First-principles data

Q: What does PBEsol + Landauer transport give for O guest atoms at the symmetric (112̄3)[11̄00] tilt boundary of hcp Ru (interstitial solute, areal density 3.63 nm⁻²) (remark: the same calculation in r2SCAN missed its lab check on pure metals' clean boundaries; may not be converged)?
A: The solute-induced increase in specific grain boundary resistance is 0.039 fΩ m², the RA is 0.686 fΩ m², the average reflection probability R is 54.3 % and the Landauer conductance divided by cross-sectional area is 0.7910 ×10¹⁵ S/m².

Task: estimate the PBEsol + Landauer transport result for the H impurity in a Σ3(110) twist boundary of BCC Mo (interstitial solute, areal density 1.19 nm⁻²) (remark: the same calculation in r2SCAN missed its lab check on pure metals' clean boundaries; may not be converged).
Answer: solute-induced increase in specific grain boundary resistance 0.008 fΩ m², RA 0.749 fΩ m², average reflection probability R 47.3 % and Landauer conductance divided by cross-sectional area 0.6311 ×10¹⁵ S/m²